reaction IrCp(CO)2* → Ir(CO)2* + (Cp)* on Ir(100) / harmonic transition-state theory on RPBE//rev-vdW-DF2 (remark: it probably has a faster way to split) / log10 of the backward rate constant in s⁻¹ (300 °C, per site at unit coverages) -0.8 / log10 of the reaction probability per collision from the gas (300 °C) 0.0
the reaction AlH(CH3)2* → AlH(CH3)* + CH3* on Al-terminated θ-CuAl2(001) precovered with 6.8 I per nm², 1.46 nm² cell / harmonic transition-state theory on rev-vdW-DF2 (remark: this method missed its lab check on clean surfaces' barriers; the surface itself rearranges) / log10 of the backward rate constant in s⁻¹ (300 °C, per site at unit coverages) 4.7 / log10 of the reaction probability per collision from the gas (300 °C, if the layer doesn't block it) -5.6
elementary step CH₃CH₂OH* → CH₃CHOH* + H* on C₂H₅-covered Ru(0001) with 4.9 preadsorbed C₂H₅ per nm², 1.02 nm² cell / harmonic transition-state theory on RPBE//rev-vdW-DF2 (remark: the layer has a lower arrangement that the search missed; the barrier may be too high, as the path starts above the reactants' lowest state; the search may have missed a lower arrangement of the layer) / log10 of the backward rate constant in s⁻¹ (300 °C, per site at unit coverages) 8.7 / log10 of the reaction probability per collision from the gas (300 °C, if the layer doesn't block it) -20.3
reaction H2O* + O* → 2 OH* on Si-terminated Mo3Si(110) precovered with 11.8 O per nm², 1.35 nm² cell / harmonic transition-state theory on r²SCAN+rVV10//rev-vdW-DF2 (remark: the same calculation in rev-vdW-DF2 missed its lab check on clean surfaces' barriers; the surface itself rearranges; the layer has a lower arrangement that the search missed; the layer rearranges into a higher form than its reference, and a lower one may exist) / log10 of the backward rate constant in s⁻¹ (300 °C, per site at unit coverages) 3.9
the reaction Ti(NH3)CpCl* → Ti(NH3)(Cp)* + Cl* on N/Ti-terminated TiN(100) / harmonic transition-state theory on RPBE//rev-vdW-DF2 (remark: a lower minimum than the products' lies just after the saddle) / log10 of the backward rate constant in s⁻¹ (300 °C, per site at unit coverages) 12.1
the reaction cyclo[C(CH3)(NCH3)N(CH3)SiH]* → cyclo[C(CH3)(NCH3)N(CH3)Si]* + H* on Ni(111) / harmonic transition-state theory on optB88-vdW//rev-vdW-DF2 (remark: the same calculation in rev-vdW-DF2 missed its lab check on barriers; a bond is so stretched that an adsorbate may be little more than its pieces; no saddle was found on the path) / log10 of the backward rate constant in s⁻¹ (300 °C, per site at unit coverages) 8.2
migration of CH₃C(O)CC(CH₃)O from adsorbed Co(CH₃C(O)CC(CH₃)O)(acac) onto the Co/Si-terminated CoSi₂(110) surface to leave adsorbed Co(acac), acac: acetylacetonate / harmonic transition-state theory on RPBE//rev-vdW-DF2 (remark: the surface itself rearranges; the barrier may be too low, as DFT didn't follow the whole path; the barrier may be far too high, as the path may not begin at the reactant's lowest pose) / log10 of the backward rate constant in s⁻¹ (300 °C, per site at unit coverages) -7.3
SiCl₃OH* splitting into SiCl₃* and OH* on the (112) facet of tetragonal WSi₂, Si-terminated, with 12.9 O per nm² preadsorbed, 1.24 nm² cell / harmonic transition-state theory on r²SCAN+rVV10//rev-vdW-DF2 (remark: the same calculation in rev-vdW-DF2 missed its lab check on clean surfaces' barriers; the surface itself rearranges; the layer rearranges into a higher form than its reference, and a lower one may exist; may include a further rebuilding of the surface; only an estimate, as no saddle converged) / log10 of the backward rate constant in s⁻¹ (300 °C, per site at unit coverages) -5.7